{"compound": "single Au atom on suspended pristine single-layer 1H-WSe2, 4% biaxial tension applied", "system": "as-landed position, N_sheet = 81 with PBC", "method": "r2SCAN+rVV10", "highest filled level relative to the vacuum (on the atom's side) [eV]": -5.04, "lowest empty level relative to the vacuum (on the atom's side) [eV]": -4.51}
{"compound": "single Al atom on freestanding monolayer 1H-MoSe2 with one Mo and three adjacent Se atoms removed from the upper face", "system": "relaxed adsorption geometry, approach from above, periodic sheet of 77 atoms", "method": "r2SCAN+rVV10", "highest filled level relative to the vacuum (on the atom's side) [eV]": -5.25, "lowest empty level relative to the vacuum (on the atom's side) [eV]": -4.86}
{"compound": "one Ti atom on free-standing monolayer h-BN with a six-atom hole (one ring)", "system": "where it lands, in a periodic sheet of 66 atoms", "method": "HSE06+rVV10 on r2SCAN+rVV10 geometries", "highest filled level relative to the vacuum (on the atom's side) [eV]": -5.51, "lowest empty level relative to the vacuum (on the atom's side) [eV]": -3.05}
{"compound": "single Cr atom on freestanding 1H-MoSe2 monolayer with one Se vacancy in the top Se layer", "system": "relaxed adsorption geometry, approach from above, periodic sheet of 80 atoms", "method": "HSE06+rVV10 on r2SCAN+rVV10 geometries", "highest filled level relative to the vacuum (on the atom's side) [eV]": -5.40, "lowest empty level relative to the vacuum (on the atom's side) [eV]": -4.30}
{"compound": "isolated Fe atom on substrate-free 1H-WS2 single layer with two side-by-side through-thickness S divacancies", "system": "as-landed position, N_sheet = 77 with PBC", "method": "HSE06+rVV10 on r2SCAN+rVV10 geometries", "highest filled level relative to the vacuum (on the atom's side) [eV]": -5.53, "lowest empty level relative to the vacuum (on the atom's side) [eV]": -4.60}
{"compound": "single Ga atom on freestanding 1H-MoSe2 monolayer with one Se vacancy in the top Se layer", "system": "relaxed adsorption geometry, approach from above, periodic sheet of 80 atoms", "method": "HSE06+rVV10 on r2SCAN+rVV10 geometries", "highest filled level relative to the vacuum (on the atom's side) [eV]": -5.77, "lowest empty level relative to the vacuum (on the atom's side) [eV]": -4.39}
{"compound": "single Au atom on freestanding 1H-MoTe2 monolayer with one Te vacancy in the top Te layer", "system": "relaxed adsorption geometry, approach from above, periodic sheet of 62 atoms", "method": "r2SCAN+rVV10", "highest filled level relative to the vacuum (on the atom's side) [eV]": -4.63, "lowest empty level relative to the vacuum (on the atom's side) [eV]": -4.25}
{"compound": "free-standing monolayer 1T-ZrS2 with one S vacancy in the upper face", "system": "47 atoms per periodic cell of the layer", "method": "r2SCAN+rVV10", "highest filled level relative to the vacuum (upper face) [eV]": -5.30, "lowest empty level relative to the vacuum (upper face) [eV]": -5.15}